Calculations on the reaction In-O + H2O → In-OH + H-O of one molecule with one In-O bond in In$_2$O$_3$ in the amorphous state (product state at one 2.02 Å bond chosen for a low-energy transition state, attacked In bonded to 6 O, leaving O bonded to 3 In at 98° and 138° to that bond) with r2SCAN+rVV10 (remark: a learned potential made the glass; other bonds change too; the attacked bond doesn't fully break) yield an In–O distance (attacked atom to leaving atom) of 2.08 Å, an In–O distance (attacked atom to the molecule's O) of 2.20 Å, a distance between the O of the molecule and the transferred H of 3.19 Å and a d(O_leaving–H_transferred) of 1.05 Å.